MgY3Rh8 (No. 8), neutral vacancy on the rhodium sublattice (VRh) (site 1 of 4), 36-atom cell, from the pure elements by r2SCAN+SOC (remark: doubtful: it includes the strain energy of another functional's geometry) → defect formation energy 1.91 eV
ordered Hg0.5Zn0.5Se0.75Te0.25 (No. 115), neutral hydrogen interstitial (H_i), 32-atom cell, from the pure elements by r2SCAN+D3(BJ)-ATM (remark: doubtful: it includes the strain energy of another functional's geometry) → defect formation energy 1.44 eV
Ta2Pd9Au (No. 123), neutral vacancy on the tantalum sublattice (VTa), 24-atom cell, from the pure elements by DFT-PBEsol (remark: doubtful) → defect formation energy 3.55 eV
Sn4GeTe5 (C2/m), neutral Sn-on-Te antisite (site 1 of 3), 30-atom cell, from the pure elements by DFT-PBEsol (remark: doubtful) → defect formation energy 1.01 eV
HfTiSi (No. 157), neutral vacancy on the hafnium sublattice (VHf), 27-atom cell, from the pure elements by SCAN+rVV10 (remark: doubtful: it includes the strain energy of another functional's geometry) → defect formation energy 4.56 eV
ordered GeSb2S1.5Te2.5 (No. 8), neutral vacancy on the tellurium sublattice (VTe) (site 4 of 5), 42-atom cell, from the pure elements by PET-MAD-S 1.6 (machine-learned potential) (remark: doubtful: it includes the strain energy of another functional's geometry) → defect formation energy 1.13 eV
Hf6FeNi (No. 12), neutral vacancy on the iron sublattice (VFe), 32-atom cell, from the pure elements by DFT-HSE06 (remark: doubtful: it includes the strain energy of another functional's geometry) → defect formation energy 0.12 eV
Co4Ni3 (No. 176), neutral nickel antisite on the cobalt site (NiCo) (next to 7 Co and 5 Ni), 28-atom cell, Ni-rich by MACE-MPA-0 (machine-learned potential) → defect formation energy -0.01 eV
ZrCoC (No. 189), neutral carbon self-interstitial (C_i), 27-atom cell, from the pure elements by r2SCAN+rVV10 (remark: doubtful: it includes the strain energy of another functional's geometry) → defect formation energy 0.10 eV
LiTl2GaF6 (No. 164), neutral lithium self-interstitial (Li_i), 30-atom cell, from the pure elements by DFT-PBEsol → defect formation energy 0.08 eV
TiRuO3 (No. 148), neutral titanium antisite on the ruthenium site (TiRu), 40-atom cell, from the pure elements by OFR2 (remark: doubtful: it includes the strain energy of another functional's geometry) → defect formation energy -5.44 eV
Cs2HgF6 (No. 225), neutral vacancy on the fluorine sublattice (VF), 36-atom cell, from the pure elements by DFT-PBEsol → defect formation energy 0.58 eV
Sc3PtGa2Al3 (No. 189), neutral aluminum self-interstitial (Al_i), 27-atom cell, from the pure elements by DFT-HSE06 (remark: doubtful: it includes the strain energy of another functional's geometry) → defect formation energy 4.14 eV
Sc4IrAl3 (Pmmm), neutral Sc vacancy (next to 6 Al, 2 Ir and 6 Sc), 32-atom cell, from the pure elements by r2SCAN+SOC → defect formation energy 1.85 eV
Sc2In3GaN6 (No. 12), neutral vacancy on the indium sublattice (VIn) (site 2 of 2), 36-atom cell, from the pure elements by r2SCAN+rVV10 → defect formation energy 4.51 eV
silver indium ditelluride (No. 115), neutral vacancy on the tellurium sublattice (VTe), 32-atom cell, from the pure elements by AM05 (remark: doubtful: it includes the strain energy of another functional's geometry) → defect formation energy 1.94 eV